Computed values

cubic WCo12 in Im-3 / SevenNet-l3i5 (machine-learned potential) / compression modulus: 207 GPa
rhombohedral BaLiZnAl in R3m / SevenNet-0 (machine-learned potential) / compression modulus: 34 GPa
orthorhombic BeCd3Se2Te2 in Pmm2 / PET-MAD-S 1.6 (machine-learned potential) / compression modulus: 47 GPa
cubic VGe in P2_13 / r²SCAN / compression modulus: 168 GPa